Calculated properties

compound, space group, case, theory, calculated smallest direct gap [eV]
PZT 50/50, I4/m, "+2.4% biaxial strain in the (001) plane, other dimensions held", PBE, 2.246
InAlAsSb, Pmm2, -, AM05, 0.234